Calculated properties

DFT-r2SCAN gives La3InSe6 in P21212 an atomic volume of 27.6 Å³ per atom. r2SCAN+U predicts that K₃Mo₂O₈ in #15 has an atomic volume of 17.8 Å³ per atom.